Relaxed structures from a DFT study of an O vacancy near the interface of amorphous La2O3 on amorphous SiO2

They can include metastable forms and reference structures, such as a clean host or a free molecule. Learned potentials proposed many of the starting structures, and made any amorphous part.

A periodic cell (La72O247Si70, charge +1, net moment 1 μB), relaxed in HSE06:
389
Lattice="11 11 0 -11 11 0 0 0 26.0342" pbc="T T T"
Si 1.34 3.879 0.049
La -6.127 10.419 0.133
La 4.897 10.414 0.104
Si 1.316 14.897 0.07
O -5.352 8.094 0.22
O 5.673 8.09 0.225
O 0.937 8.163 0.329
O 0.985 19.195 0.292
La -9.694 11.869 0.47
La 1.312 11.871 0.45
O 7.387 10.781 0.603
O -3.615 10.809 0.652
La -2.321 2.987 0.778
O 0.07 3.233 0.808
O 9.95 11.383 0.833
La -2.31 14.031 0.794
O 2.685 14.362 0.833
O 2.682 3.348 0.863
La -0.707 6.431 0.908
O -1.03 11.348 0.856
O 0.077 14.231 0.865
La -0.702 17.505 0.91
O -8.024 10.457 1.117
O 3.002 10.497 1.089
La 2.784 6.965 1.377
La 2.78 18.006 1.389
O -4.887 14.276 1.572
O 6.066 14.302 1.556
O -2.215 4.924 2.207
O -2.217 15.976 2.205
O -1.536 8.157 2.534
La -3.745 8.976 2.517
La 7.243 8.989 2.519
O -5.655 10.553 2.48
O 5.36 10.556 2.463
O 0.895 6.088 2.584
O 0.88 17.148 2.581
O -1.498 19.268 2.551
La -4.517 5.317 2.83
La -4.527 16.315 2.836
O 4.1 5.685 2.919
O 1.295 11.946 2.923
O -9.719 11.951 2.935
O 8.571 13.028 2.85
O -2.395 13.059 2.86
O 4.11 16.709 2.91
La -0.924 11.079 3.306
La 10.054 11.052 3.296
La 2.738 14.823 3.328
La 2.72 3.804 3.355
O -8.26 8.276 3.389
O 2.757 8.259 3.354
La -4.65 12.517 3.424
La 6.32 12.535 3.424
La -7.925 10.585 3.491
La 3.075 10.565 3.465
O 6.371 7.482 4.042
O -4.627 7.484 4.052
O -6.881 13.247 4.113
O 4.082 13.251 4.13
La -1.402 3.874 4.231
La 0.164 7.536 4.192
La -1.386 14.896 4.231
La 0.18 18.57 4.216
O -3.051 10.225 4.361
O 7.929 10.222 4.383
O -4.021 4.09 4.589
O -4.007 15.106 4.6
O 0.41 9.802 4.795
O 0.402 20.839 4.839
O 0.982 3.634 4.888
La -7 7.117 4.949
La 3.989 7.102 4.942
O 1.002 14.666 4.863
O -0.91 1.63 5.054
O -0.869 12.645 5.064
O 3.558 4.893 5.604
O -1 5.763 5.636
O 3.569 15.912 5.605
O -0.984 16.78 5.64
O -4.615 12.446 5.734
O 6.355 12.446 5.731
La 1.207 1.508 5.802
La 1.265 12.543 5.771
O 1.78 7.316 6.047
O -7.997 10.737 5.999
O 3.004 10.737 5.976
La -3.66 8.538 6.104
La 7.334 8.53 6.104
O 1.789 18.337 6.072
La -5.669 14.456 6.166
La 5.328 14.467 6.181
La -2.516 11.971 6.505
La 8.451 11.961 6.496
La 1.414 5.108 6.762
La 1.423 16.125 6.757
O -5.806 8.175 6.871
O 5.186 8.166 6.866
La 1.339 9.422 6.99
La 1.336 20.428 7.029
O -2.29 3.06 7.596
O -3.674 10.294 7.646
O 7.311 10.288 7.65
O -2.271 14.075 7.585
La -2.222 5.562 7.747
La -6.175 10.555 7.71
La 4.822 10.551 7.705
O -0.458 10.923 7.65
O 10.539 10.966 7.674
O 1.449 13.767 7.74
La -2.213 16.578 7.742
O 1.435 2.754 7.754
O -2.289 7.848 7.829
O -2.271 18.864 7.823
O -4.746 4.926 8.082
O -4.734 15.93 8.074
O -6.017 13.023 8.274
O 4.982 13.02 8.278
O -0.106 5.238 8.608
O -0.096 16.25 8.604
O -8.223 9.932 8.686
O 2.782 9.898 8.662
O 2.898 5.409 8.84
O 2.907 16.421 8.84
La -6.163 6.785 9.041
La 4.831 6.788 9.039
La -1.723 9.714 9.149
La -0.472 2.865 9.24
La 9.264 9.732 9.165
La -4.003 13.946 9.234
La -0.46 13.89 9.239
La 6.994 13.935 9.259
La -7.86 13.955 9.37
La 3.148 13.967 9.367
O -5.844 9.141 9.826
O 5.164 9.136 9.833
O -2.108 12.344 10.008
O 8.879 12.337 10.039
O -2.43 4.483 10.14
O -2.411 15.482 10.126
La 1.168 6.101 10.428
La 1.168 17.118 10.429
O 0.039 8.46 10.506
O 0.025 19.467 10.505
O 1.152 3.689 10.739
O 1.165 14.706 10.743
La -8.082 9.846 10.89
La 2.909 9.83 10.871
O -8.339 12.238 10.923
O 2.653 12.234 10.893
O -4.867 6.572 11.124
O 6.147 6.568 11.106
O 3.204 7.27 11.124
O 3.196 18.269 11.145
O -2.509 9.806 11.421
O 8.474 9.792 11.44
O -4.475 13.404 11.549
O -6.824 14.818 11.513
O 4.167 14.795 11.537
O 6.525 13.402 11.569
La -4.618 8.84 11.686
La 6.372 8.827 11.704
La -2.965 5.336 12.114
La -2.964 16.331 12.093
La -2.472 12.128 12.171
La 8.525 12.134 12.214
O 4.859 10.527 12.428
O -6.099 10.559 12.437
Si -5.607 14.179 12.393
Si 5.392 14.168 12.417
La 1.996 2.603 12.567
O -0.335 6.241 12.637
La -0.716 8.726 12.636
La 2.025 13.592 12.555
O -0.291 17.243 12.641
La -0.723 19.728 12.647
La 4.254 6.085 12.759
La 4.264 17.098 12.777
O 0.01 1.491 13.006
O -9.444 9.723 13.039
O 1.564 9.704 13.042
O 0.026 12.485 12.987
O -2.174 3.365 13.239
O 1.957 5.058 13.211
O -2.135 14.343 13.212
O -4.976 15.442 13.17
O 6.006 15.446 13.184
O 1.969 16.018 13.274
O -2.801 7.596 13.396
O -6.382 13.104 13.385
O 4.641 13.069 13.405
O -2.778 18.524 13.418
Si -6.239 11.504 13.706
Si 4.765 11.461 13.713
Si 0.573 5.614 13.825
Si 0.586 16.614 13.848
O 5.713 7.634 13.91
O -5.305 7.744 13.898
O -1.479 10.705 13.992
O 9.526 10.691 13.996
Si -0.396 0.8 14.425
Si -0.374 11.789 14.397
Si -8.941 10.217 14.474
Si 2.065 10.194 14.479
O -7.641 11.206 14.466
O 3.362 11.183 14.48
Si 7.152 7.671 14.632
Si -3.862 7.77 14.614
O 6.128 11.274 14.61
O -4.876 11.391 14.629
Si -1.55 3.496 14.709
O -0.241 4.477 14.663
Si -1.534 14.468 14.685
O -0.286 15.52 14.702
O 0.932 6.829 14.906
O 0.954 17.831 14.926
O -10.107 11.124 15.186
O 0.899 11.113 15.178
O -1.07 2.044 15.288
O -8.48 8.906 15.327
O -1.008 13.04 15.297
O 3.508 6.352 15.397
O 2.496 8.889 15.354
O 7.364 9.073 15.44
O -3.613 9.19 15.414
O 3.532 17.364 15.419
O -2.711 4.144 15.667
O -3.618 6.626 15.745
Si 2.211 7.357 15.731
O -2.757 14.991 15.65
Si 2.238 18.381 15.729
O -3.582 17.501 15.763
Si 6.729 10.473 15.897
Si -4.245 10.582 15.881
O -5.406 15.701 16.147
O 5.642 15.754 16.189
Si -3.806 16.014 16.316
Si -3.759 5.153 16.37
Si 4.201 5.403 16.569
O -3.12 11.548 16.638
Si 4.232 16.415 16.592
O 7.832 11.364 16.68
O 3.073 4.304 16.934
O 5.477 10.223 16.892
O -5.443 10.332 16.928
O 3.084 15.315 16.959
O 2.086 7.316 17.348
O 2.114 18.379 17.345
O 0.97 2.858 17.744
O 0.886 13.91 17.663
O 4.478 6.388 17.823
Si -2.29 11.953 17.93
O -3.495 15.808 17.932
O 4.482 17.395 17.852
O -3.396 5.163 17.964
O -0.686 11.655 17.955
Si 8.288 12.149 18.011
O -1.106 1.314 18.145
O 7.587 13.601 18.124
Si 2.365 3.537 18.169
Si 2.314 14.566 18.161
O -1.823 13.652 18.349
Si 3.337 7.41 18.388
Si -5.77 9.933 18.448
Si 5.176 9.879 18.429
Si 3.362 18.446 18.387
O -6.995 8.905 18.5
O 3.916 8.892 18.503
Si -0.149 13.078 18.548
O -7.579 13.402 18.613
O 3.272 13.364 18.626
Si -0.247 2.538 18.769
O -1.228 3.825 18.894
Si -2.847 3.934 18.865
Si -2.448 15.189 18.981
O 6.499 9.18 19.088
O -4.417 9.296 19.107
O 4.779 11.243 19.21
O -6.169 11.265 19.257
O 7.807 11.386 19.34
O -3.032 11.502 19.265
O 1.958 4.542 19.379
O 1.862 15.565 19.355
O 2.883 6.925 19.832
Si -7.25 12.332 19.773
Si 3.728 12.311 19.768
O 2.852 17.95 19.808
Si 7.575 9.965 20.022
Si -3.353 10.091 20.028
O 0.295 13.066 20.088
O 0.363 2.188 20.238
O -1.938 9.343 20.241
O 9.026 9.27 20.24
O -8.584 11.557 20.238
O 2.405 11.531 20.283
O -3.353 4.02 20.395
O -3.102 14.843 20.4
Si 2.493 5.532 20.535
Si 2.464 16.553 20.501
O -6.601 13.173 20.989
O 4.375 13.182 20.965
O 3.789 15.805 21.02
O 3.808 4.813 21.121
Si -9.885 12.029 21.096
Si 1.092 12.008 21.099
O 0.3 8.216 21.202
O 0.282 19.224 21.189
O 0.063 21.823 21.199
O 0.052 10.816 21.258
Si -0.761 20.449 21.326
Si -0.747 9.428 21.361
O 6.807 10.203 21.41
O -4.087 10.431 21.409
O 1.459 5.947 21.718
O 1.454 16.963 21.702
Si -6.566 14.534 21.85
Si 4.376 14.549 21.829
Si -3.557 3.8 21.976
Si -3.457 14.748 21.994
O 2.824 8.114 22.228
O -5.046 14.892 22.189
Si 1.313 18.518 22.223
O 2.829 19.13 22.176
Si 1.311 7.49 22.25
O 5.859 14.889 22.303
O -9.295 12.563 22.508
O 1.59 12.667 22.474
O -2.986 13.295 22.535
O 7.962 13.345 22.497
O -2.859 4.977 22.811
O -1.467 9.403 22.783
O -2.775 15.948 22.799
O -1.476 20.451 22.759
O -6.254 9.719 22.891
Si 6.274 10.097 22.897
Si -4.71 10.164 22.855
O 4.724 9.691 23.066
O -7.367 14.284 23.233
O 3.498 14.363 23.173
Si -7.144 8.44 23.365
Si 3.834 8.382 23.442
O -3.87 9.037 23.64
O 6.347 11.534 23.63
O 7.144 9.013 23.712
O -4.665 11.55 23.688
O 0.831 18.807 23.73
O 4.851 7.19 23.792
O -6.133 7.254 23.758
O 0.802 7.766 23.752
Si -8.483 13.181 23.778
Si 2.432 13.249 23.757
Si -2.309 8.701 23.939
Si 7.519 12.647 23.906
O -2.016 18.134 23.936
Si -2.273 19.708 23.923
O -2.082 7.127 24.002
Si -3.474 12.646 23.952
Si -2.689 16.686 24.249
Si -2.756 5.67 24.27
O 1.42 3.009 24.648
O 8.761 11.861 24.607
O -7.952 8.794 24.736
O -2.235 11.868 24.655
O 1.336 14.042 24.657
O 3.015 8.69 24.815
O 0.921 10.326 24.758
O -10.082 10.369 24.751
O -7.627 12.308 24.828
O 3.313 12.357 24.759
O -4.225 5.941 24.936
O 6.941 13.712 24.935
O -4.04 13.756 24.933
O -4.154 16.979 24.902
Si 1.345 19.867 24.92
Si 1.314 8.817 24.954
Si -5.551 6.843 25.243
O -1.873 4.919 25.341
Si 5.5 6.824 25.261
O -1.816 15.948 25.337
O -1.914 9.296 25.38
O 9.145 9.292 25.366
La 4.834 14.521 25.74
La -6.162 14.479 25.791
O 1.337 5.454 25.93
Si -2.195 10.813 25.936
Si 8.814 10.811 25.897
O 4.443 16.794 25.933
O 4.544 5.755 25.994
O 1.301 16.473 25.963

A periodic cell (La72O247Si70), relaxed in HSE06:
389
Lattice="11 11 0 -11 11 0 0 0 26.0342" pbc="T T T"
Si 1.374 3.912 0.031
La -6.126 10.432 0.114
La 4.913 10.428 0.112
Si 1.321 14.895 0.073
O 5.693 8.106 0.25
O -5.36 8.093 0.277
O 0.963 8.196 0.337
O 0.954 19.189 0.341
La -9.671 11.903 0.465
La 1.319 11.884 0.469
O -3.607 10.792 0.614
O 7.406 10.829 0.626
La -2.284 3.023 0.766
O 0.103 3.247 0.777
O 9.975 11.418 0.844
La -2.314 14.008 0.786
O 2.686 14.353 0.84
O 2.709 3.375 0.853
La -0.688 6.474 0.902
O -1.037 11.386 0.851
O 0.078 14.262 0.89
La -0.699 17.466 0.917
O -8.014 10.484 1.116
O 3.027 10.529 1.105
La 2.797 7.002 1.393
La 2.789 17.99 1.381
O 6.061 14.289 1.543
O -4.883 14.287 1.558
O -2.2 4.95 2.196
O -2.222 15.96 2.212
O -1.527 8.212 2.537
La -3.764 8.988 2.503
La 7.262 8.986 2.519
O -5.648 10.57 2.469
O 5.384 10.559 2.467
O -1.503 19.221 2.547
O 0.9 6.13 2.583
O 0.895 17.117 2.593
La -4.531 5.327 2.78
O 8.599 13.06 2.843
La -4.525 16.318 2.836
O 4.103 5.703 2.931
O 1.286 11.928 2.95
O -9.705 11.978 2.934
O -2.414 13.043 2.857
O 4.103 16.695 2.913
La 2.719 3.824 3.344
La -0.942 11.057 3.3
La 10.073 11.071 3.293
La 2.731 14.807 3.334
O -8.242 8.267 3.373
O 2.784 8.296 3.369
La -4.666 12.531 3.427
La 6.344 12.555 3.392
La -7.929 10.577 3.482
La 3.12 10.603 3.478
O -4.632 7.481 4.029
O 6.378 7.487 4.044
O 4.079 13.209 4.102
O -6.897 13.268 4.12
La -1.424 3.886 4.239
La 0.14 7.543 4.212
La -1.387 14.887 4.221
La 0.182 18.558 4.202
O -3.075 10.23 4.365
O 7.964 10.215 4.383
O -4.041 4.106 4.546
O -4.017 15.098 4.598
O 0.438 20.835 4.794
O 0.974 3.661 4.877
La -6.998 7.1 4.939
O 0.34 9.795 4.85
O 0.992 14.643 4.865
La 3.987 7.117 4.951
O -0.895 1.633 5.052
O -0.895 12.637 5.054
O 3.554 4.904 5.613
O -1.024 5.784 5.634
O 3.561 15.888 5.594
O -0.987 16.768 5.637
O -4.641 12.444 5.738
O 6.396 12.475 5.696
La 1.231 1.531 5.776
La 1.231 12.512 5.775
O -7.991 10.749 5.984
O 2.986 10.717 5.997
O 1.771 7.323 6.053
La -3.658 8.53 6.089
La 7.339 8.523 6.103
O 1.79 18.323 6.061
La -5.676 14.464 6.176
La 5.336 14.463 6.163
La -2.539 11.966 6.491
La 8.465 11.953 6.493
La 1.418 5.115 6.765
O -5.804 8.167 6.85
La 1.416 16.107 6.751
O 5.19 8.167 6.87
La 1.319 9.415 7.018
La 1.342 20.428 7
O -2.281 3.069 7.573
O -3.678 10.286 7.637
O 7.307 10.283 7.639
O 10.538 10.929 7.646
O -2.287 14.06 7.59
O 1.432 2.757 7.742
La 4.813 10.517 7.728
La -6.174 10.553 7.698
O -0.451 10.984 7.678
O 1.446 13.75 7.732
La -2.22 16.559 7.748
La -2.224 5.576 7.755
O -2.27 7.863 7.815
O -2.281 18.847 7.827
O -4.739 4.918 8.055
O -4.742 15.923 8.075
O -6.02 13.016 8.279
O 4.987 13.006 8.261
O -0.105 5.245 8.608
O -0.104 16.222 8.599
O -8.224 9.924 8.659
O 2.776 9.867 8.682
O 2.898 5.402 8.838
O 2.897 16.391 8.828
La -6.179 6.777 9.025
La 4.832 6.769 9.055
La -0.473 2.881 9.238
La -1.73 9.731 9.15
La 9.271 9.715 9.152
La -0.466 13.843 9.219
La 6.995 13.927 9.233
La -4.008 13.935 9.253
La -7.866 13.943 9.368
La 3.143 13.939 9.355
O -5.85 9.125 9.798
O 5.162 9.123 9.834
O -2.121 12.332 10.02
O 8.88 12.339 10.011
O -2.426 4.473 10.124
O -2.435 15.483 10.132
La 1.174 6.1 10.436
La 1.165 17.082 10.421
O 0.036 8.458 10.489
O 0.039 19.469 10.488
O 1.151 3.69 10.741
O 1.152 14.667 10.723
La -8.115 9.819 10.868
La 2.908 9.811 10.894
O -8.366 12.22 10.898
O 2.66 12.211 10.898
O -4.875 6.553 11.081
O 6.14 6.551 11.116
O 3.206 7.245 11.139
O 3.19 18.26 11.099
O -2.529 9.789 11.405
O 8.474 9.796 11.413
O 6.519 13.394 11.547
O -6.824 14.788 11.505
O 4.162 14.783 11.503
O -4.48 13.372 11.559
La -4.636 8.825 11.662
La 6.381 8.813 11.708
La -2.99 5.315 12.1
La -2.967 16.317 12.114
La -2.472 12.111 12.195
La 8.522 12.129 12.19
O -6.159 10.515 12.412
O 4.876 10.513 12.445
Si -5.617 14.147 12.395
Si 5.377 14.154 12.391
La 2.006 13.577 12.549
La 1.999 2.576 12.564
La -0.726 8.707 12.626
O -0.323 17.228 12.621
La -0.726 19.722 12.628
O -0.268 6.248 12.659
La 4.247 17.081 12.747
La 4.264 6.063 12.786
O 0.005 1.473 12.988
O 1.568 9.642 13.048
O -9.459 9.694 13.032
O 0.051 12.415 12.977
O -2.178 3.358 13.23
O -2.122 14.333 13.19
O -4.994 15.409 13.18
O 5.991 15.429 13.164
O 1.977 16.054 13.175
O 1.985 4.999 13.253
O -2.812 7.536 13.341
O -6.398 13.062 13.371
O 4.614 13.065 13.377
O -2.784 18.569 13.377
Si -6.268 11.457 13.69
Si 4.748 11.463 13.716
O -5.318 7.678 13.844
Si 0.594 16.6 13.8
Si 0.609 5.591 13.855
O 5.727 7.626 13.906
O -1.479 10.658 13.963
O 9.506 10.687 13.969
Si -0.41 0.786 14.406
Si -0.378 11.74 14.397
Si -8.966 10.19 14.471
Si 2.063 10.15 14.483
O -7.675 11.186 14.453
O 3.331 11.18 14.457
Si -3.875 7.706 14.563
Si 7.171 7.706 14.618
O -4.913 11.304 14.599
O 6.092 11.324 14.644
O -0.195 15.435 14.624
Si -1.561 3.485 14.705
O -0.263 4.48 14.673
Si -1.501 14.449 14.663
O 0.946 17.806 14.889
O 1.01 6.773 14.95
O 0.878 11.038 15.185
O -10.135 11.097 15.175
O -1.027 13.001 15.244
O -1.07 2.032 15.27
O -8.514 8.884 15.334
O 2.552 8.856 15.346
O -3.643 9.115 15.345
O 7.345 9.126 15.403
O 3.524 17.359 15.41
O 3.61 6.339 15.452
O -2.664 15.073 15.621
O -2.737 4.09 15.672
O -3.618 6.563 15.689
O -3.484 17.577 15.743
Si 2.214 18.352 15.722
Si 2.289 7.326 15.759
Si -4.287 10.487 15.861
Si 6.717 10.51 15.911
O 5.619 15.745 16.218
O -5.228 15.777 16.317
Si -3.774 5.119 16.368
Si -3.611 16.118 16.409
O -3.174 11.375 16.629
Si 4.207 16.419 16.605
Si 4.336 5.431 16.652
O 7.84 11.389 16.681
O -5.508 10.201 16.879
O 5.487 10.252 16.928
O 3.206 4.324 17.005
O 3.044 15.347 16.965
O 2.058 18.328 17.335
O 2.138 7.314 17.372
O 0.985 2.949 17.724
O 0.78 14.109 17.755
O 4.548 6.453 17.889
O 4.446 17.415 17.858
O -3.388 5.163 17.957
Si -2.7 12.104 17.983
Si 8.317 12.169 18.008
O -3.054 16.092 17.952
O -1.076 1.357 18.113
O -1.091 12.294 18.09
O 7.599 13.611 18.144
Si 2.409 3.557 18.185
O -3.378 13.567 18.161
Si 2.261 14.602 18.174
Si 3.372 7.441 18.428
Si -5.816 9.86 18.417
Si 3.301 18.445 18.385
O -7.115 8.925 18.47
O 3.909 8.938 18.541
Si 5.165 9.929 18.468
O 3.221 13.362 18.547
O -7.613 13.352 18.608
Si -0.217 2.576 18.753
Si -0.427 13.636 18.758
Si -2.55 14.81 18.846
O -1.222 3.841 18.928
Si -2.843 3.947 18.881
O -4.515 9.118 19.076
O 6.487 9.231 19.136
O -6.165 11.219 19.218
O 4.743 11.29 19.236
O -3.159 11.294 19.288
O 7.867 11.397 19.34
O 2 4.551 19.404
O 1.959 15.579 19.435
Si 3.649 12.357 19.734
Si -7.227 12.293 19.757
O 2.825 17.997 19.833
O 2.91 6.944 19.864
Si -3.424 9.892 20.001
Si 7.597 9.994 20.043
O 0.418 2.188 20.202
O 0.254 13.266 20.209
O -1.984 9.189 20.251
O 9.037 9.279 20.273
O -8.552 11.521 20.269
O 2.326 11.6 20.262
O -3.369 4.043 20.405
O -2.984 15.019 20.398
Si 2.525 5.547 20.561
Si 2.506 16.598 20.557
O 4.3 13.266 20.906
O -6.572 13.165 20.951
O 3.834 4.819 21.144
O -0.044 10.871 21.145
Si -9.857 12.033 21.091
Si 1.001 12.09 21.068
O 3.857 15.925 21.116
O 0.33 8.273 21.215
O 0.315 19.259 21.221
O 0.059 21.855 21.219
Si -0.771 9.449 21.321
O -4.188 10.163 21.389
O 6.849 10.271 21.438
Si -0.746 20.469 21.351
O 1.483 5.981 21.734
Si -6.51 14.521 21.819
Si 4.358 14.58 21.836
O 1.477 16.991 21.752
Si -3.388 14.813 21.942
Si -3.565 3.81 21.987
O -4.991 14.879 22.135
O 2.852 8.147 22.239
O -8.153 8.155 22.244
Si 1.334 7.532 22.252
O 5.854 14.83 22.339
Si 1.328 18.541 22.265
O -9.279 12.585 22.504
O 1.549 12.609 22.504
O -2.899 13.369 22.518
O 7.997 13.367 22.505
O -2.89 5.003 22.818
O -1.467 9.453 22.766
O -2.783 16.012 22.819
O -1.451 20.451 22.791
Si -4.702 10.127 22.886
Si 6.3 10.136 22.916
O -6.256 9.737 23.09
O 4.751 9.723 23.076
O -7.295 14.258 23.215
O 3.456 14.357 23.16
Si -7.142 8.423 23.455
Si 3.861 8.414 23.451
O -4.601 11.587 23.564
O 7.162 9.043 23.729
O -3.847 9.059 23.738
O 6.368 11.568 23.663
Si 2.405 13.226 23.748
O -6.12 7.234 23.81
O 4.878 7.224 23.81
O 0.829 7.802 23.759
Si -8.446 13.197 23.763
O 0.823 18.813 23.768
Si -2.268 8.726 23.937
Si -3.428 12.677 23.895
Si 7.545 12.682 23.916
O -2.033 7.15 23.964
O -2.015 18.156 24.032
Si -2.259 19.73 23.959
Si -2.718 5.704 24.265
Si -2.693 16.696 24.279
O 1.475 3.063 24.622
O -2.217 11.88 24.635
O 8.786 11.899 24.623
O 1.323 14.019 24.676
O -7.964 8.724 24.831
O 3.042 8.724 24.826
O -10.056 10.364 24.783
O 0.944 10.358 24.776
O -7.616 12.316 24.83
O 3.319 12.368 24.761
O -4.029 13.745 24.91
O 6.975 13.756 24.939
O -4.159 16.972 24.946
O -4.152 6.006 24.988
Si 1.338 8.848 24.959
Si 1.333 19.854 24.971
O -1.817 4.947 25.319
Si -5.514 6.843 25.29
Si 5.506 6.844 25.283
O -1.84 9.309 25.377
O 9.154 9.335 25.392
O -1.821 15.932 25.351
La 4.827 14.486 25.72
La -6.134 14.507 25.76
O 1.355 5.488 25.939
Si -2.177 10.823 25.914
Si 8.829 10.852 25.915
O 4.533 5.783 26.005
O 1.328 16.47 25.953
O 4.509 16.762 25.976
